- a-InGaZnO (In:Ga:Zn = 3:2:1), O atom (bonded to 1 In and 2 Ga; 2.78 Å from the defect) at an O vacancy holding two H (charge 0; as two H on metals; the missing O was bonded to 1 In, 1 Ga and 1 Zn; nearest metals Ga at 1.8 Å, Zn at 1.9 Å, In at 2.2 Å, Ga at 3.2 Å and Ga at 3.5 Å): LAK on r2SCAN geometries (remark: such values missed their lab check; a learned potential made the glass) ¹⁷O quadrupole coupling constant (C_Q) 5.57 MHz